1. Cu3Sn (P63/mmc): LAK reflectance at 589 nm 54.38 %, n at 589 nm 3.216, 589 nm extinction coefficient 3.229, n at 193 nm 1.319, 193 nm extinction coefficient 2.047
2. LiSePS (Pm, No. 6): OFR2 volume per atom 19 Å3/atom
3. α-manganese monoselenide: AM05 (remark: not the ground state) density of electronic states g(E) within roughly 0.4 eV on either side of the Fermi level 0.618 states/eV per atom, near-E_F spin polarization -33.47 %, max. atomic spin moment m_s 4.286 Bohr magnetons
4. Ca2Cu3Ga (R-3m, No. 166): PET-OMat-S (machine-learned potential) ΔE_f -0.2 eV per atom